crystal; functional; d(Sb-N) for the reacting bond of reactant 1 [angstrom]; Mayer bond index for the Sb-N bond that reacts in the first reactant; Sb Hirshfeld charge (first reactant) [e]; interatomic distance of the second reactant's Si–Si bond involved in the reaction [angstrom]; MBO of the reacting Si–Si bond in reactant 2; partial atomic charge (Hirshfeld) on the reacting silicon of the second reactant [e]
Sb(N(CH₃)₂)3 + Si₂H₆ → Sb(N(CH₃)₂)2(SiH₃) + SiH₃N(CH₃)₂ (silylation, gas phase); ωB97X-D3(BJ); 2.01; 0.89; 0.45; 2.33; 0.95; 0.2